- SnMgLi2Se4 in #82: SevenNet-l3i5 (machine-learned potential) volume 26.6 Å³ per atom
- hcp zirconium, [11-20]–[0001] shear strain: +3%: SCAN+rVV10 density of states within about 0.2 eV of the Fermi level 0.938 states/eV per atom, mean Fermi velocity 3.318 10⁵ m/s, energy relative to the unstrained cell 1.588 meV/atom, shear stress 0.794 GPa
- chalcopyrite-type zinc germanium phosphide, (001) plane strained biaxially by +2.4%: r2SCAN meta-GGA lattice constant a 5.575 Å, lattice constant c 10.50 Å, density 4.071 g/cm³, mean distance to the nearest neighbour 2.358 Å, shortest distance from Zn to its first shell of neighbours 2.389 Å, longest distance from Zn to its first shell of neighbours 2.389 Å [measured: unstrained ZnGeP2 (I-42d): density 4.12 g/cm³ (single crystal); unstrained ZnGeP2 (chalcopyrite, I-42d): a = 5.465, c = 10.771 Å (298 K)]
- InSbSTe2 in #12: HSE06+D3(BJ) volume 27.2 Å³ per atom